{"compound": "Mo₃Si", "space_group": "Pm3̄n, no. 223", "system": "Cr₃Si prototype, fully relaxed shear in the (001)[110] slip system", "method": "RPBE", "true stress in shear at 1.4% strain [GPa]": 1.49, "true stress in shear at 3.5% strain [GPa]": 3.74, "true stress in shear at 7% strain [GPa]": 7.41, "true stress in shear at 10.5% strain [GPa]": 10.9, "true stress in shear at 14% strain [GPa]": 14.0, "true stress in shear at 17.5% strain [GPa]": 16.5}
{"compound": "CaO", "space_group": "Fm3̄m, no. 225", "system": "(110)[11̄0] shear loading, all other σij = 0", "method": "RPBE", "remark": "past the first instability in r2SCAN", "true stress in shear at 14% strain [GPa]": 6.85, "true stress in shear at 17.5% strain [GPa]": 7.71, "true stress in shear at 21% strain [GPa]": 8.21, "true stress in shear at 24.5% strain [GPa]": 8.39, "true stress in shear at 28% strain [GPa]": 8.31, "true stress in shear at 31.5% strain [GPa]": 8.01}
{"compound": "GaSb", "space_group": "F4̄3m, no. 216", "system": "(110)[11̄0] shear loading, all other σij = 0", "method": "r2SCAN", "true stress in shear at 21% strain [GPa]": 4.17, "true stress in shear at 24.5% strain [GPa]": 4.40, "true stress in shear at 28% strain [GPa]": 4.56, "true stress in shear at 31.5% strain [GPa]": 4.55, "true stress in shear at 35% strain [GPa]": 4.52, "true stress in shear at 38.5% strain [GPa]": 4.45}
{"compound": "ZnTe", "space_group": "F-43m", "system": "in shear on (111) along [-1-12], other stresses relaxed", "method": "r2SCAN", "true stress in shear at 21% strain [GPa]": 5.00, "true stress in shear at 24.5% strain [GPa]": 5.74, "true stress in shear at 28% strain [GPa]": 6.34, "true stress in shear at 31.5% strain [GPa]": 6.63, "true stress in shear at 33.2% strain [GPa]": 6.60, "true stress in shear at 35% strain [GPa]": 6.20}
{"compound": "In₂O₃", "space_group": "Ia3̄, no. 206", "system": "bixbyite structure, shear on (011) along [111̄], other stress components relaxed", "method": "PBEsol", "true stress in shear at 21% strain [GPa]": 11.1, "true stress in shear at 24.5% strain [GPa]": 11.9, "true stress in shear at 26.2% strain [GPa]": 11.9, "true stress in shear at 26.7% strain [GPa]": 11.8, "true stress in shear at 27.1% strain [GPa]": 11.5, "true stress in shear at 28% strain [GPa]": 11.4}
{"compound": "Mo3Al", "space_group": "Pm-3n", "system": "Cr3Si-type structure, in shear on (011) along [100], other stresses relaxed", "method": "PBEsol", "true stress in shear at 1.4% strain [GPa]": 1.56, "true stress in shear at 3.5% strain [GPa]": 3.89, "true stress in shear at 7% strain [GPa]": 7.70, "true stress in shear at 10.5% strain [GPa]": 11.3, "true stress in shear at 14% strain [GPa]": 14.7, "true stress in shear at 17.5% strain [GPa]": 17.8}
{"compound": "NbC", "space_group": "Fm-3m", "system": "in shear on (110) along [1-10], other stresses relaxed", "method": "r2SCAN", "remark": "past the first instability in r2SCAN", "true stress in shear at 10.5% strain [GPa]": 25.7, "true stress in shear at 14% strain [GPa]": 31.3, "true stress in shear at 17.5% strain [GPa]": 34.7, "true stress in shear at 21% strain [GPa]": 36.0, "true stress in shear at 24.5% strain [GPa]": 35.3, "true stress in shear at 28% strain [GPa]": 33.2}
{"compound": "Mo₂C", "space_group": "Pbcn, no. 60", "system": "ζ-Fe₂N-type (a < c < b), shear on the (010) plane in the [100] direction, all other stress components relaxed", "method": "PBEsol", "remark": "past the first instability in r2SCAN", "true stress in shear at 17.5% strain [GPa]": 26.6, "true stress in shear at 21% strain [GPa]": 28.4, "true stress in shear at 24.5% strain [GPa]": 29.2, "true stress in shear at 28% strain [GPa]": 28.5, "true stress in shear at 31.5% strain [GPa]": 22.6}
{"compound": "VN", "space_group": "Fm3̄m, no. 225", "system": "(111)[112̄] shear loading, all other σij = 0", "method": "r2SCAN", "remark": "in r2SCAN the structure is unstable, or nearly so, even before it's strained", "true stress in shear at 21% strain [GPa]": 27.5, "true stress in shear at 24.5% strain [GPa]": 32.5, "true stress in shear at 28% strain [GPa]": 37.1, "true stress in shear at 31.5% strain [GPa]": 40.7, "true stress in shear at 35% strain [GPa]": 44.1, "true stress in shear at 38.5% strain [GPa]": 46.7}
{"compound": "InP", "space_group": "F4̄3m, no. 216", "system": "periodically ordered alloy containing 1 Si_P per 8 P lattice sites, F4̄3m In₈P₇Si cell, zero net charge, (111)[112̄] shear deformation with all other strains free to relax", "method": "r2SCAN", "true stress in shear at 42% strain [GPa]": 4.36}
{"compound": "NiAl", "space_group": "Pm3̄m, no. 221", "system": "(110)[11̄0] shear loading, all other σij = 0", "method": "PBEsol", "true stress in shear at 21% strain [GPa]": 6.32, "true stress in shear at 24.5% strain [GPa]": 7.41, "true stress in shear at 28% strain [GPa]": 8.42, "true stress in shear at 31.5% strain [GPa]": 9.63, "true stress in shear at 35% strain [GPa]": 11.3, "true stress in shear at 38.5% strain [GPa]": 13.3}
{"compound": "WS₂", "space_group": "P6₃/mmc, no. 194", "system": "2H, (0001)[21̄1̄0] shear, all other stress components relaxed", "method": "r²SCAN+rVV10", "true stress in shear at 1.4% strain [GPa]": 0.24, "true stress in shear at 3.5% strain [GPa]": 0.50, "true stress in shear at 5.2% strain [GPa]": 0.64, "true stress in shear at 6.1% strain [GPa]": 0.67, "true stress in shear at 7% strain [GPa]": 0.68, "true stress in shear at 7.9% strain [GPa]": 0.67}
{"compound": "CrSi₂", "space_group": "P6₂22, no. 180", "system": "C40 crystal, shear plane (112̄1), shear direction [11̄00], cell otherwise free to relax", "method": "r2SCAN", "true stress in shear at 21% strain [GPa]": 26.0, "true stress in shear at 24.5% strain [GPa]": 25.6, "true stress in shear at 28% strain [GPa]": 21.2}
{"compound": "GaP", "space_group": "F-43m", "system": "in shear on (111) along [11-2], other stresses relaxed", "method": "r2SCAN", "true stress in shear at 1.4% strain [GPa]": 0.66, "true stress in shear at 3.5% strain [GPa]": 1.59, "true stress in shear at 7% strain [GPa]": 3.01, "true stress in shear at 10.5% strain [GPa]": 4.24, "true stress in shear at 14% strain [GPa]": 5.30, "true stress in shear at 17.5% strain [GPa]": 6.18}
{"compound": "BeTe", "space_group": "F-43m", "system": "in shear on (111) along [11-2], other stresses relaxed", "method": "PBEsol", "true stress in shear at 42% strain [GPa]": 6.18, "true stress in shear at 45.5% strain [GPa]": 6.24, "true stress in shear at 49% strain [GPa]": 6.26, "true stress in shear at 52.5% strain [GPa]": 6.27, "true stress in shear at 56% strain [GPa]": 6.21}
{"compound": "NiSi₂", "space_group": "Fm3̄m, no. 225", "system": "fluorite structure, (001)[100] shear, other stress components relaxed", "method": "RPBE", "true stress in shear at 1.4% strain [GPa]": 0.96, "true stress in shear at 3.5% strain [GPa]": 2.39, "true stress in shear at 7% strain [GPa]": 4.42, "true stress in shear at 10.5% strain [GPa]": 5.95, "true stress in shear at 14% strain [GPa]": 7.36, "true stress in shear at 17.5% strain [GPa]": 8.01}
{"compound": "VAl3", "space_group": "I4/mmm", "system": "D022 structure, in shear on (001) along [110], other stresses relaxed", "method": "PBEsol", "remark": "past the first instability in r2SCAN", "true stress in shear at 21% strain [GPa]": 16.8, "true stress in shear at 24.5% strain [GPa]": 16.9, "true stress in shear at 28% strain [GPa]": 16.6, "true stress in shear at 31.5% strain [GPa]": 16.5}
{"compound": "Ni₃Al", "space_group": "Pm3̄m, no. 221", "system": "L1₂ structure, shear on (111) along [11̄0], all other stresses relaxed", "method": "PBEsol", "true stress in shear at 17.5% strain [GPa]": 5.06, "true stress in shear at 19.2% strain [GPa]": 4.95, "true stress in shear at 21% strain [GPa]": 4.73}
{"compound": "BeSe", "space_group": "F4̄3m, no. 216", "system": "(111)[1̄1̄2] shear loading, all other σij = 0", "method": "RPBE", "true stress in shear at 21% strain [GPa]": 10.5, "true stress in shear at 24.5% strain [GPa]": 11.9, "true stress in shear at 28% strain [GPa]": 12.7, "true stress in shear at 29.8% strain [GPa]": 12.7}
{"compound": "BAs", "space_group": "F4̄3m, no. 216", "system": "(001)[100] shear loading, all other σij = 0", "method": "RPBE", "true stress in shear at 1.4% strain [GPa]": 1.98, "true stress in shear at 3.5% strain [GPa]": 4.92, "true stress in shear at 7% strain [GPa]": 9.77, "true stress in shear at 10.5% strain [GPa]": 14.4, "true stress in shear at 14% strain [GPa]": 18.7, "true stress in shear at 17.5% strain [GPa]": 22.3}